Calculations on SrZnIn (P-6m2) with r2SCAN meta-GGA yield an abs. cross section per particle volume (small sphere in water, 400–700 nm) of 29 μm²/μm³ and an abs. cross section per particle volume (small sphere in water, 700–1350 nm) of 4.7 μm²/μm³.
Calculations on Ga2GeBr8 (C2/m) with r2SCAN+rVV10 yield an E_form of -0.82 eV/atom.
With r2SCAN meta-GGA, we obtain for SmFeB4 (Pbam) a DOS at EF of 0.21 per eV per atom.
With r2SCAN meta-GGA, we obtain for Ag3AmS3 (R-3) a total magnetic moment per atom of 0.86 Bohr magnetons per atom.
Calculations on Cs2SnI5Cl (I4mm) with r2SCAN + spin-orbit coupling yield a valence-band spin splitting of 3 meV, a valence-band linear Rashba/Dresselhaus spin-splitting coefficient of 0.11 eV Å, a spin splitting of the conduction band of 7 meV and a conduction band spin splitting parameter αc of 0.33 eV Å.
With r2SCAN meta-GGA, we obtain for YTi2TaO8 (C2/m) an avg. Bader vol. (Y) of 12.0 Å³, an avg. Bader vol. (Ti) of 7.3 Å³, an avg. Bader vol. (Ta) of 9.0 Å³ and an avg. Bader vol. (O) of 13.4 Å³.
With r2SCAN meta-GGA, we obtain for Sr2Pt2GaAl (Ibam) a DOS at EF of 0.60 per eV per atom.
With r2SCAN shifted to the HSE06 gap, we obtain for CaInTaO5 (C2/c) an energy at which direct absorption first reaches 1 per micrometre of 4.80 eV, a calculated optical absorption onset relative to Eg of 0.50 eV, an energy at which direct absorption first reaches 10 per micrometre of 5.43 eV, an α at 589 nm (direct transitions only) of 0.00 per μm and a maximum theoretical PV efficiency for a 0.5-micrometer-thick absorber (direct absorption only) of 0.0 %.
Calculations on RbK2VF5 (Immm) with HSE06 hybrid DFT yield a size of the largest magnetic moment inside any vanadium atomic sphere of 2.24 μ_B.
Calculations on Rb4OsN3 (P-1) with HSE06 hybrid DFT yield a size of the largest magnetic moment inside any nitrogen atomic sphere of 0.24 μ_B and a size of the largest magnetic moment inside any osmium atomic sphere of 0.24 μ_B.
With r2SCAN+rVV10, we obtain for HBO2 (metaboric acid) (P21/c) an elastic tensor component C11 of 84.6 GPa, an elastic tensor component C12 of 22.6 GPa, an elastic tensor component C13 of 31.9 GPa, an elastic tensor component C22 of 117 GPa, an elastic tensor component C23 of 17.4 GPa and an elastic tensor component C33 of 28.9 GPa.
With r2SCAN meta-GGA, we obtain for La3MnC3 (Cmcm) an ωp of 2.04 eV, a Fermi velocity vF (rms) of 2.56 ×10⁵ m/s, a ρ0λ product of 33.9 ×10⁻¹⁶ Ω m², a min. plasma freq. of 1.97 eV, a maximum Drude plasma frequency of 2.11 eV and a ρλ along the most favorable axis of 31.5 ×10⁻¹⁶ Ω m².